{"formula": "SnO, doped with 10^19.6 cm⁻³ Na, grown at 495 °C with anion share 1", "xc": "VASP (PBEsol with hybrid band edges)", "log10 of the free hole concentration p in cm⁻³": 19.47, "log10 of the compensating charge concentration in cm⁻³": 15.28}